Calculated properties

one-shot HSE06 on r2SCAN+rVV10 orbitals and geometries predicts that an isolated slab with 7 metal-atom layers built from bulk ferroelectric Pca21 Hf0.5Zr0.5O2 in the (010) orientation (polar c axis, layer-by-layer Hf/Zr ordering, no adsorbates) (remark: not checked against measurements) has a surface energy σ (mean of both faces) of 1.84 J m⁻² and an excess energy over the monoclinic bulk crystal (space group P21/c) of 502.1 meV per cation.